Computed values

LDA predicts that Ir3PtAl4 in Pmmm has a mean density of states in a window of roughly ±0.4 eV centred on EF of 0.249 states/eV per atom. r2SCAN+D3(BJ)-ATM+SOC gives iodine at the selenium position (next to 2 Hg and 2 Zn) in HgZn2SSe2 in Imm2 (substitution level 1/10) (remark: doubtful: it includes the strain energy of another functional's geometry) an energy of substitution of 1.2 eV. r²SCAN gives intermetallic ZrScPd16 in C2/m an E_form of -0.4 eV atom⁻¹. GGA-PBEsol gives the (101) intermetallic MnFeAl4 surface in P4/mmm (8.5 Å thick layer) (remark: doubtful) a net magnetic moment μ of 0.2 μB per atom. HSE06+D3(BJ) predicts that a neutral Hf vacancy (site 3 of 3) in Hf3VS8 in P2/m (24-atom cell) has a total spin moment per cell of 2 μ_B and a largest on-site spin moment of 0.962 μ_B. GGA-PBEsol predicts that the (100) intermetallic Ti4CoCu3 surface in I4mm (6.4 Å thick layer) has a mean density of states in a window of roughly ±0.2 eV centred on EF of 0.911 states/eV per atom. HSE gives a neutral barium vacancy defect in intermetallic BaNi2Ga2 in Cmcm (30-atom supercell, elemental reference states) (remark: doubtful: it includes the strain energy of another functional's geometry) a defect formation enthalpy ΔHf of 3.1 eV. LDA gives the (100) intermetallic Au6Ag2In surface in C2/m (8.7 Å thick layer) a work function of 5.0 eV.